Simulation summary

gaseous ReH2, name: rhenium dihydride | B2GP-PLYP-D3(BJ)//ωB97X-D3(BJ) (remark: a ground state's spin is unsure) | electronic energy of the S = 3/2 state relative to the S = 5/2 state: 0.09 eV
the reactant complex of the gas-phase reaction MoOCl4 + cyclo[OSiH2OSiH2OSiH2OSiH2] → MoO(OSiH2OSiH2OSiH2OSiH2Cl)Cl3, singlet; second reactant: a molecular model of a siloxane ring of four Si; surface modeled: silica | ωB97X-D3(BJ) | Mo–Cl separation for the bond that undergoes scission in the reaction: 2.29 Å | Mayer bond order (MBO) of the Mo–Cl bond cleaved during the reaction: 1.05 | Si–O separation for the bond that undergoes scission in the reaction: 1.68 Å | Mayer bond order (MBO) of the Si–O bond cleaved during the reaction: 0.94 | Mo-O bond distance (bond that forms during the reaction): 2.58 Å | MBO of the Mo–O bond that forms in the reaction: 0.15
dissociation step *CCCC → *CCC + *C on the (110) facet of NiAl terminated by both Al and Ni | r2SCAN+rVV10//rev-vdW-DF2 (remark: not checked against measurements) | reaction energy at infinite separation of the adsorbed species: -0.06 eV
dissociation step COOH(ad) → CO(ad) + OH(ad) on β-Mo2N(001) with mixed Mo/N termination | rev-vdW-DF2 | carbon-oxygen distance in the activated complex (bond being broken): 1.84 Å | ν‡ (magnitude of the imaginary frequency, fixed slab): 286 cm⁻¹ | Q_ads^TS (Bader, net): -0.96 e | ZPE correction to the forward barrier: -0.05 eV
Sr-substituted m-phase Hf0.5Zr0.5O2 (P21/c) with a Sr cation fraction of 3.12% and a compensating O-vacancy fraction of 1.56%, in-plane cell vectors of the polar phase's (001) plane scaled by -2% biaxial strain, own orientation of lowest energy, one special quasi-random Zr16Hf15SrO63 cell | PBEsol (remark: not checked against measurements) | shortest edge length of the pseudo-cubic unit cell: 4.939 Å | bpc (apc ≤ bpc ≤ cpc): 5.148 Å | largest of the three pseudocubic cell lengths: 5.370 Å
HfCp2Cl2 adsorbed on Ru(0001), with a quarter layer of O in hcp hollows (2×2), adsorbed without dissociation, 0.99/nm² | vdW-DF2 | d_min(Hf_ads-O_surf): 2.16 Å
bare (0001) surface of β-Si3N4, etch step *NH + HBr(g) → Br (on 1 Si) + *NH-H (HBr splitting its H-Br bond; once the site has reacted with 1 HBr), supercell cross-section 1.50 nm² | transition-state theory on RPBE//r2SCAN+rVV10 (remark: not checked against measurements; the surface is metastable, as it has a lower form) | log10 of the rate constant in s⁻¹ for reaction from the adsorbed state at 25 °C: 11.1 | log10 of the rate constant in s⁻¹ for reaction from the adsorbed state at 250 °C: 11.9
4H-CSi, S_Si, 4H polytype, charge +2, on the Si site with 4 C at 1.88 to 1.89 Å, atom: S with 4 C at 1.80 Å, part of the defect | r2SCAN | net Bader charge on S in the ground state: 0.50 e
electron-impact ion-pair formation from gas-phase RuCl2(NH2) producing RuCl2⁻ and NH2⁺ | PBE0-D3(BJ)//ωB97X-D3(BJ) (remark: not checked against measurements) | thermodynamic threshold energy at 0 K: 10.79 eV
amorphous Ga2O3, Ga atom (bonded to 4 O; 2.59 Å from the defect) at an O vacancy (charge 0; the missing O was bonded to 3 Ga; nearest metals Ga at 1.1 Å, Ga at 1.7 Å, Ga at 2.6 Å, Ga at 3.1 Å and Ga at 3.5 Å) | r2SCAN (remark: such values missed their lab check; a learned potential made the glass) | ⁷¹Ga C_Q: 30.6 MHz | quadrupolar asymmetry parameter ηQ: 0.64
hexagonal SiC (4H, P6₃mc) with 3.0×10²¹ As atoms/cm³ occupying 6.25% of the C positions, neutral dopant in a periodic supercell, hexagonal site with 4 Si neighbors, undoped r2SCAN lattice parameters, 3m site symmetry, without SOC | LAK on r2SCAN geometries (remark: not checked against measurements; another form is close in energy, and other methods may prefer it; its carriers are neither clearly free nor bound; the valence band edge is ill-defined) | computed mean energy of the lowest impurity band in the gap (above the valence band edge): 0.12 eV | computed bottom of the lowest impurity band in the gap (above the valence band edge): -0.66 eV | computed top of the lowest impurity band in the gap (above the valence band edge): 0.76 eV | filling of the lowest impurity band in the gap: 100 % | share on As of the lowest impurity band in the gap: 29 % | share on As's neighbors of the lowest impurity band in the gap: 21 %
tetragonal Pt2Si (space group I4/mmm), Si–vacancy pair on the Pt sublattice | r2SCAN (remark: this method missed its lab check on diffusion in compounds) | effective defect formation energy in the stoichiometric compound at 300 °C: 3.61 eV